Simulation summary

monoclinic ordered Sn₂Te₂.₅S₀.₅ in C2/m; r2SCAN meta-GGA; density of states within about 0.2 eV of the Fermi level: 0.213 states/eV per atom
rhombohedral intermetallic NbCo in R3̄m; r2SCAN meta-GGA; density of states within about 0.2 eV of the Fermi level: 0.878 states/eV per atom; mean Fermi velocity: 4.403 10⁵ m/s; spin polarisation near the Fermi level: -8.84 %; largest spin moment on one atom: 1.683 μB; energy relative to the Pmma structure: 250.1 meV/atom
trigonal intermetallic MgLaPt₂Al₂ in P3̄m1; AM05; density of states within about 0.2 eV of the Fermi level: 0.583 states/eV per atom
hexagonal intermetallic SrCuBi in P6̄m2; HSE06 hybrid DFT; density of states within about 0.2 eV of the Fermi level: 0.119 states/eV per atom; shear modulus (Hill average): 27.15 GPa; Young's modulus (Hill average): 67.35 GPa; elastic constant C11: 102.3 GPa; elastic constant C12: 35.14 GPa; elastic constant C13: 12.81 GPa
TiMoPtSi3 in Amm2; GGA-PBEsol; density of states within about 0.2 eV of the Fermi level: 0.576 states/eV per atom
Ta5Mn4Ni in P4/mmm, at 16 GPa; PBEsol+SOC; density of states within about 0.2 eV of the Fermi level: 0.582 states/eV per atom
HgCd2SnS4 in Cmmm, on the lattice of HgPb2SnS4; GGA-PBEsol; density of states within about 0.2 eV of the Fermi level: 0.218 states/eV per atom
rhombohedral tungsten sulfide WS₂ in R3̄m; GFN1-xTB (tight binding); density of states within about 0.2 eV of the Fermi level: 0.378 states/eV per atom; mean Fermi velocity: 4.432 10⁵ m/s; shear modulus (Hill average): 35.38 GPa; Young's modulus (Hill average): 87.71 GPa; elastic constant C11: 157.0 GPa; elastic constant C12: 15.42 GPa [experiment: WS2 (P63/mmc): Young's modulus = 302.4 GPa (monolayer)]
tetragonal intermetallic Ta₂Ru₄NiPt in P4/mmm, cell parameters taken from Ta₂Ru₄CoNi; r2SCAN meta-GGA; density of states within about 0.2 eV of the Fermi level: 0.729 states/eV per atom
MnP-type ZrTe in Pnma, under an applied pressure of 2 GPa; r2SCAN meta-GGA; density of states within about 0.2 eV of the Fermi level: 0.381 states/eV per atom
orthorhombic titanium bismuth antimonide Ti₂BiSb₃ in Fmm2; GAM; density of states within about 0.2 eV of the Fermi level: 0.476 states/eV per atom
hexagonal Mg₃Y₃PtCuAl in P6̄; BEEF-vdW (remark: doubtful); density of states within about 0.2 eV of the Fermi level: 0.805 states/eV per atom
tetragonal intermetallic CaCrRh₂ in P4/mmm; DFT-LDA; density of states within about 0.2 eV of the Fermi level: 0.924 states/eV per atom; mean Fermi velocity: 2.867 10⁵ m/s; spin polarisation near the Fermi level: 9.88 %; largest spin moment on one atom: 1.422 μB; magnetocrystalline anisotropy (positive for an easy axis): 0.017 meV/atom; magnetocrystalline anisotropy per volume (positive for an easy axis): 0.176 MJ/m³
LiS in F-43m; r2SCAN+D3(BJ); density of states within about 0.2 eV of the Fermi level: 1.447 states/eV per atom; mean Fermi velocity: 2.782 10⁵ m/s; energy relative to the P63/mmc structure: 731.5 meV/atom
luzonite Cu₃AsS₄, (100) plane strained biaxially by -2.4%; GGA-PBEsol; density of states within about 0.2 eV of the Fermi level: 0.150 states/eV per atom; energy relative to the unstrained cell: 6.412 meV/atom; mean in-plane stress, positive in tension: -2.350 GPa
BiAlH6 in Fm-3m; HSE06 hybrid DFT; density of states within about 0.2 eV of the Fermi level: 0.035 states/eV per atom
rhombohedral Ge₂SiC in R3m; OFR2; density of states within about 0.2 eV of the Fermi level: 0.159 states/eV per atom
Cr2C in Pnnm; vdW-DF-cx; density of states within about 0.2 eV of the Fermi level: 0.884 states/eV per atom
tetragonal CaCuOSe in P4/nmm; GGA-PBEsol; density of states within about 0.2 eV of the Fermi level: 0.842 states/eV per atom
L12 TiCo₃ in Pm3̄m, (110) plane strained biaxially by +3%; LDA+SOC; density of states within about 0.2 eV of the Fermi level: 1.569 states/eV per atom; largest spin moment on one atom: 0.808 μB; largest orbital moment on one atom, in size: 0.047 μB
orthorhombic ordered Ta₁.₅Nb₁.₅W in Imm2; MVS; density of states within about 0.2 eV of the Fermi level: 1.004 states/eV per atom
tetragonal europium copper phosphide EuCu₄P₃ in P4/mmm; optPBE-vdW; density of states within about 0.2 eV of the Fermi level: 0.442 states/eV per atom; spin polarisation near the Fermi level: 40.74 %; largest spin moment on one atom: 6.492 μB
tetragonal intermetallic RhNi₆Ag in P4/mmm; r2SCAN meta-GGA; density of states within about 0.2 eV of the Fermi level: 0.964 states/eV per atom; spin polarisation near the Fermi level: -69.76 %; largest spin moment on one atom: 0.936 μB
Sc3TiPd4 in I4/mmm; DFT-LDA; density of states within about 0.2 eV of the Fermi level: 0.970 states/eV per atom
monoclinic intermetallic MoIrAu in P2₁/m; GGA-PBEsol; density of states within about 0.2 eV of the Fermi level: 0.639 states/eV per atom; shear modulus (Hill average): 101.0 GPa; Young's modulus (Hill average): 270.8 GPa; Poisson's ratio (Hill average): 0.341; longitudinal speed of sound in a polycrystal: 4.863 km/s; transverse speed of sound in a polycrystal: 2.391 km/s
tetragonal Sc₂Ag₂Cu₂CdIn in P4̄m2; GGA-PBEsol; density of states within about 0.2 eV of the Fermi level: 0.516 states/eV per atom; shear modulus (Hill average): 35.12 GPa; Young's modulus (Hill average): 94.67 GPa; elastic constant C11: 172.1 GPa; elastic constant C12: 43.42 GPa; elastic constant C13: 94.74 GPa
HfWV2C4 in C2/m; BEEF-vdW; density of states within about 0.2 eV of the Fermi level: 0.449 states/eV per atom
orthorhombic intermetallic TiRh₆Au₂ in Immm; GGA-PBEsol; density of states within about 0.2 eV of the Fermi level: 1.162 states/eV per atom
tetragonal barium iridium oxide Ba₂IrO₄ in I4/mmm, (001) plane strained biaxially by -2%; GGA-PBEsol; density of states within about 0.2 eV of the Fermi level: 0.484 states/eV per atom; energy relative to the unstrained cell: 13.04 meV/atom; mean in-plane stress, positive in tension: -7.276 GPa
InBi in P4/nmm, +2.4% biaxial strain in the (110) plane, other dimensions held; r2SCAN meta-GGA (remark: doubtful: the k-mesh, or the interpolation on it, may be too coarse); density of states within about 0.2 eV of the Fermi level: 0.256 states/eV per atom; mean Fermi velocity: 5.475 10⁵ m/s
orthorhombic ordered Ta₁.₅Nb₀.₅WCo in Pmm2, cell parameters taken from Ta₃NbW₂Ru₂; optB88-vdW; density of states within about 0.2 eV of the Fermi level: 0.914 states/eV per atom; spin polarisation near the Fermi level: 20.36 %; largest spin moment on one atom: 1.015 μB
Ag9Zn in P4/m; GGA-PBEsol; density of states within about 0.2 eV of the Fermi level: 0.270 states/eV per atom